amorphous SiO2 with 4.1×10¹⁴ OH/cm², reaction O-H* + RuCp2 → O-Ru(C5H5)* + CpH (RuCp2 = bis(cyclopentadienyl)ruthenium) at a full inhibitor layer of butylphosphonic acid (bound by BuPO3H2 + OH* → PC4H10O3* + H2O; 3.4 per nm²), less one molecule per cell,, cell footprint 1.45 nm² by r2SCAN+rVV10 (remark: an unconfirmed saddle; one patch of a glass that a learned potential made; the slab has a lower form) → Bader partial charge on the reacting O atom in the transition-state structure -1.56 e, Bader partial charge on the reacting H atom in the transition-state structure 0.27 e, Bader partial charge on the reacting Ru atom in the transition-state structure 0.79 e, Bader partial charge on the reacting C atom in the transition-state structure -0.11 e